Na2Pd3O4 (Immm): theory against experiment

### Density
| source | value | notes |
|---|---|---|
| HSE06 | 6.489 g/cm³ | calculated |
| r²SCAN | 6.49 g/cm³ | calculated |
| r2SCAN+rVV10 | 6.59 g/cm³ | calculated |
| expt. | 6.5 g/cm³ | orthorhombic, X-ray density, X-ray diffraction |
| expt. | 6.49 g/cm³ | orthorhombic, X-ray density, X-ray diffraction |